formula & space group & case & functional & remark & result \\
\hline
MnZn$_{3}$Te$_{4}$ & P$\bar{4}$2m, No. 111 & biaxially strained by +1.6% in the (110) plane & PBEsol+DMFT & - & largest local d moment surviving at long times in the paramagnet 4.824 Bohr magnetons; max. d-shell μ$_{inst}$ 4.843 Bohr magnetons \\
Cd$_{3}$SeTe$_{2}$ & I$\bar{4}$m2, No. 119 & - & PET-MAD-S 1.6+D3(BJ) (machine-learned potential) & - & volume per atom 32.4 Å³ per atom \\
CsLiHgF6 & P3m1 & - & DFT (r2SCAN) & - & ρ$_{calc}$ 4.298 g/cm3; average nearest-neighbor distance ⟨d$_{NN}$⟩ 2.062 angstrom; lattice parameter along the a axis 5.936 angstrom; ⟨d$_{NN}$⟩ (Li site, 12-fold coordination) 2.973 angstrom \\
Ca$_{2}$ZrSnN$_{4}$ & P2/m, No. 10 & under 6 GPa pressure & HSE12s & - & calculated minimum direct band gap 2.377 eV \\
TaCuZn$_{2}$ & P4mm, No. 99 & - & DFT (LDA) & - & volume per atom 13.6 Å³ per atom \\
Na$_{2}$In$_{3}$Br$_{2}$Cl$_{3}$ & Cm, No. 8 & - & DFT (r2SCAN) & - & ρ$_{calc}$ 3.673 g/cm3; average nearest-neighbor distance ⟨d$_{NN}$⟩ 2.888 angstrom; lattice parameter along the a axis 14.31 angstrom; unit cell dimension b 4.314 angstrom; c-axis lattice parameter 11.03 angstrom; β (conventional cell) 119.3 degrees \\
TiCoAl & I4mm & -1.5% uniaxial strain along [001] & DFT (PBEsol) & - & resistivity–mean free path product in the basal plane 11.42 10⁻¹⁶ Ω m²; out-of-plane (c-axis) ρλ product 13.13 10⁻¹⁶ Ω m²; strain energy 1.149 meV atom⁻¹; uniaxial stress (tension positive) -1.520 GPa \\
Ba$_{2}$MgSeO$_{6}$ & Fm$\bar{3}$m, No. 225 & - & DFT (PBEsol) & doubtful & hole effective mass m$_{h}$* harmonically averaged over directions 1.321 mₑ \\